When CsAgPo [#129] (biaxially strained by +3% in the (001) plane, cell otherwise fixed) is calculated with CAM-B3LYP+SOC, the lowest zone-center optical phonon frequency (negative if imaginary) is 25.53 cm^-1.
When CaCoOS [#36] is calculated with r2SCAN, the formation energy is -1.89 eV per atom.
When MgBeZnSe3 [P3m1] (+1.2% shear strain between [1-100] and [0001]) is calculated with HISS, the calculated Eg (direct) is 3.666 eV.
When intermetallic Ni2In [#227] is calculated with r2SCAN, the lowest zone-center optical phonon frequency (negative if imaginary) is 89.12 cm^-1.
When manganese gallium boride (Mn2GaB6) [#166] is calculated with WC, the cell volume per atom is 8.2 Å³ per atom.
We ran HSE06 on Cs2GeCl5Br [#107] (uniaxial strain ε = +1.6% along [110]) and found that its lowest zone-center optical phonon frequency (negative if imaginary) is 38.00 cm^-1.
When L21 FeCo2Ge is calculated with PBEsol (remark: without LO-TO splitting), the maximum zone-center phonon frequency (no LO-TO splitting) is 253 cm^-1.
We ran SevenNet-0 (machine-learned potential) on intermetallic TiNi2 [#63] (uniaxial strain ε = +1% along [010]) and found that its strain energy is 0.608 meV atom⁻¹ and its uniaxial stress (tension positive) is 1.596 GPa.
We ran SCAN on CrHfAs2 [P-3m1] (+2% biaxial strain in the (0001) plane, other dimensions held) and found that its net magnetization is 0.00 μ_B/atom.
When CSi4 [#12] is calculated with r2SCAN, the polycrystalline shear wave velocity is 5.846 km s⁻¹ and the θD^el is 768.0 K.
We ran PET-OMat-S+D3(BJ) (machine-learned potential) on BeZnS2 [Pmc21] and found that its Voigt–Reuss–Hill shear modulus is 45.35 GPa, its VRH-averaged elastic modulus E is 115.8 GPa, its energy relative to the P-4m2 phase is -6.31 meV atom⁻¹, its Voigt-Reuss-Hill Poisson ratio ν_VRH is 0.277, its longitudinal sound speed in the polycrystalline material is 6.501 km s⁻¹ and its polycrystalline shear wave velocity is 3.612 km s⁻¹.
When YSeF [#186] is calculated with r2SCAN (remark: without LO-TO splitting), the maximum zone-center phonon frequency (no LO-TO splitting) is 307 cm^-1.